First-principles data

At the r²SCAN+rVV10 level, a 5-atom Mo cluster on Cu(111) (lowest form found, unreacted with the surface) (remark: this method missed its lab check) shows an island binding energy per atom with respect to well-separated adatoms (> 0 if bound) of 1.40 eV, an energy to remove one atom from the cluster as an isolated adatom of 1.30 eV, a formation energy per atom with respect to bulk metal of 2.05 eV, an average energy per atom needed to remove all atoms of the cluster from the surface to vacuum as free atoms of 3.94 eV and a binding energy relative to separate adsorbed clusters of 3 and 2 atoms (positive if bound) of 1.14 eV.
At the rev-vdW-DF2 level, a 2-atom Mg cluster on graphene (lowest form found, unreacted with the surface) (remark: the same calculation in r2SCAN+rVV10 missed its lab check; a cluster changed between flat and heaped in this method) shows an island binding energy per atom with respect to well-separated adatoms (> 0 if bound) of 0.03 eV, an energy to remove one atom from the cluster as an isolated adatom of 0.06 eV, a formation energy per atom with respect to bulk metal of 1.19 eV and an average energy per atom needed to remove all atoms of the cluster from the surface to vacuum as free atoms of 0.18 eV.